First-principles data

r²SCAN predicts that Cu3VO4 (copper(I) vanadate) in #121 has a volume of 11.5 Å³/atom.

r²SCAN predicts that MgPt3O6 in #65 has a volume of 11.2 Å³/atom.